vdW-DF-cx run on Cr3Si-type Nb3Rh, tungsten on the niobium site, 16.7% W substitution finished: density of states within about 0.4 eV of the Fermi level = 0.981 states/eV per atom